formula & space group & system & method & remark & result \\
\hline
MgLi2SiS4 & I-42m & - & r2SCAN & - & lowest optical phonon at the zone centre (negative if imaginary) 123.9 cm⁻¹ \\
LaYbH$_{2}$O$_{4}$ & Pm & -1.6% biaxial strain parallel to (100) & r2SCAN & - & volume 11.5 Å³ per atom \\
Fe$_{3}$Pd$_{3}$Mn$_{2}$ & Pmmm & -0.8% biaxial strain parallel to (001) & PBEsol & not the ground state & density of states within about 0.2 eV of the Fermi level 1.024 states/eV per atom; spin polarisation near the Fermi level -50.06 %; largest spin moment on one atom 3.461 μB; energy relative to the unstrained cell 1.075 meV/atom; mean in-plane stress, positive in tension -1.860 GPa \\
ZrRuFeSn & F$\bar{4}$3m & - & PBEsol+DMFT & - & largest lasting moment of a d shell in the paramagnet 0.180 μB; largest instantaneous moment of a d shell 1.720 μB; mass enhancement of the quasiparticles 1.459 \\
ZrPd2Ga & Fm-3m & - & PBEsol & - & density of states within about 0.2 eV of the Fermi level 0.652 states/eV per atom; mean Fermi velocity 4.058 10⁵ m/s \\
TaPb$_{2}$ & Fddd & under uniaxial strain of +3% in the [010] direction & r2SCAN & - & density of states within about 0.4 eV of the Fermi level 0.525 states/eV per atom; energy relative to the unstrained cell 7.796 meV/atom; uniaxial stress, positive in tension 3.167 GPa \\
C$_{6}$H$_{6}$IN & P2$_{1}$/m & - & HSE06+D3(BJ) & - & theoretical smallest direct gap 4.673 eV \\
Ir$_{2}$HgGa & Pm$\bar{3}$m & - & PBEsol & doubtful: two programs disagree under PBEsol & energy relative to the Fm-3m order -84.14 meV/atom \\
Ti4Ru5Al & P4/mmm & -1.2% uniaxial strain along [100] & SevenNet-l3i5 (machine-learned potential) & - & energy relative to the unstrained cell 1.591 meV/atom; uniaxial stress, positive in tension -2.937 GPa \\
Rb2SrZn2S4 & C2/m & - & PBEsol & - & bulk modulus 27 GPa \\
Pb3Sn2MgS6 & C2/m & - & r2SCAN & - & theoretical band gap 0.37 eV \\
BaNiSn$_{2}$ & Cmcm & - & PBEsol & - & bulk modulus 62 GPa \\
Ge4Se3Te & R3m & - & HSE06 & - & theoretical band gap 0.67 eV \\
Ti2ZnN & R-3m & +0.8% uniaxial strain along [1-100] & r2SCAN & - & density of states within about 0.2 eV of the Fermi level 0.590 states/eV per atom; mean Fermi velocity 3.130 10⁵ m/s; energy relative to the unstrained cell 0.553 meV/atom; uniaxial stress, positive in tension 1.867 GPa \\
HfCoNiSi$_{3}$ & R3m & - & PET-OMat-S (machine-learned potential) & without LO-TO splitting & highest zone-center phonon frequency 335 cm⁻¹ \\
Mo$_{2}$SnB & R3m & - & PBEsol & - & density of states within about 0.2 eV of the Fermi level 0.651 states/eV per atom; mean Fermi velocity 3.859 10⁵ m/s \\
Sr2Pt3LiBi4 & P-4m2 & - & HSEsol & - & density of states within about 0.2 eV of the Fermi level 0.300 states/eV per atom \\
RbIBr$_{2}$ & R$\bar{3}$m & uniaxial ε_[0001] = +2.4%, ε$_{⊥}$ = 0 & r²SCANh+SOC & - & theoretical band gap 2.68 eV \\
Sn$_{3}$Pb$_{3}$STe$_{5}$ & Cm & - & PBEsol & - & volume 30.9 Å³ per atom \\
Ti$_{6}$Ga$_{2}$O & Fm$\bar{3}$m & - & HSE06 & - & mean electron effective mass 0.33 electron masses \\
BaSr$_{5}$O$_{6}$ & C2/m & - & r2SCAN & doubtful & mean electron effective mass 0.51 electron masses \\
ordered Si$_{0.5}$Ge$_{1.5}$N$_{2}$O & P1 & - & evGW@r²SCAN & - & theoretical band gap 6.25 eV \\
AuAlO$_{2}$ & I$\bar{4}$2d & - & PBEsol & - & density of states within about 0.2 eV of the Fermi level 0.430 states/eV per atom \\
Au$_{3}$TaTe$_{4}$ & P$\bar{4}$2m & - & rSCAN & - & density of states within about 0.2 eV of the Fermi level 0.079 states/eV per atom \\